Calculated properties

Q: What does DD-PBE0 on HSE06 geometries give for the Mn_{B} defect in c-boron nitride (charge 0, spin 2, about D2d symmetry, nucleus: Mn with 4 N at 1.81 to 1.82 Å, part of the defect and with the most spin) (remark: not checked against measurements; the ground state is unsure)?
A: The ⁵⁵Mn NQCC (eQV_zz/h) is 13.2 MHz.